amorphous HfO2 surface with 6.7 nm⁻² OH, modified by OH→Br replacement at 3.3 nm⁻², recoil ejection of Hf from the surface, kick along the outward normal to the Hf atom, which has 5 Hf-O and 2 Hf-Br bonds to the surface and lies 3.55 Å below the highest atom, 1.19 nm² cell at 0 K, one trajectory after a recoil of 22.43 eV, the departing fragment being the kicked atoms with any ligands that hung on them, less any that have broken away by r²SCAN molecular dynamics (remark: may be off, as the trajectory didn't conserve energy well; a learned potential made the glass) → peak force opposing the fragment's departure 8.88 eV/Å, rise of the leaving fragment at the point of greatest force pulling it back 3.40 Å
monolayer MoS2 containing O_S substitutional defects at 2.9 nm⁻², recoil ejection of MoO from the surface, 19.29 eV recoil along the outward surface normal applied to MoO as a unit, bridging ligands included, 4 Mo-S, 1 Mo-O and 2 O-Mo surface bonds, Mo 1.66 Å beneath the topmost atom, 1.40 nm² supercell, T = 0 K, single MD trajectory, fragment taken as the kicked atoms with any ligands carried along, less any that detached by r²SCAN molecular dynamics → peak force opposing the fragment's departure 12.25 eV/Å, rise of the leaving fragment at the point of greatest force pulling it back 0.69 Å